First-principles data

| Formula | Space group | Theory | Nearest neighbours (Rh–F) [Å] | Nearest neighbours (Li–F) [Å] | Nearest neighbours (Pb–F) [Å] |
|---|---|---|---|---|---|
| LiPbRhF6 | P-31c | r²SCAN | 1.98 | 2.04 | 2.46 |